First-principles data

formula	space group	system	theory	remark	result	measured
orthorhombic Ti<sub>2</sub>CN	Pmmn, #59	-0.8% strain applied along the [010] axis	PET-OMat-S (machine-learned potential)	-	average volume per atom 9.9 Å³ per atom	-
monoclinic AlCuSSe	Cc, #9	-	SCAN	doubtful: it includes the strain energy of another functional's geometry	formation enthalpy -0.86 eV/atom	-
B2 AlSc	-	biaxially strained by -2.4% in the (001) plane	r2SCAN	doubtful: differences from other cells or methods may come from unequal k-meshes, smearings or other settings	frequency of the lowest Γ-point optical mode (negative values denote imaginary frequencies) 294.8 cm^-1	-
orthorhombic ZrHf<sub>2</sub>Y	Pmm2, #25	+1.2% strain applied along the [001] axis	PBE	-	density of states N(E) averaged over approximately E<sub>F</sub> ± 0.2 eV 0.861 states/eV per atom; average band velocity magnitude at E<sub>F</sub> 2.760 10⁵ m/s; strain energy per atom 1.388 meV/atom; tension-positive uniaxial stress 1.357 GPa	-
tetragonal GaAlP<sub>2</sub>	P-4m2, #115	-	LDA	-	average volume per atom 19.8 Å³ per atom	-
SnGa7	R3	-	PBE	without LO-TO splitting	highest phonon wavenumber at q = 0 (without LO–TO splitting) 158 cm^-1	-
HfRuN2	P3m1	on the lattice of HfNbN2	PBEsol	doubtful: the cells may differ in a second way, such as a distortion that only some of them made, so their differences needn't come from the stated change	mean NN distance 2.039 angstrom; avg. NN distance at the Ru site (6 neighbors) 2.273 angstrom	-
t-ZrO<sub>2</sub>	-	-	PBE	-	frequency of the lowest Γ-point optical mode (negative values denote imaginary frequencies) 73.16 cm^-1; ε<sub>∞</sub> (isotropic average) 5.486; isotropically averaged refractive index n(λ → ∞) 2.342; birefringence n<sub>∥</sub> − n<sub>⊥</sub> relative to the optic axis -0.158	electronic permittivity = 4.9 (tetragonal, orientation average); ZrO2 (phase not stated): size of the birefringence = 0.07; ZrO2 (tetragonal, P42/nmc): refractive index = 2.05 (film, visible region, approximate)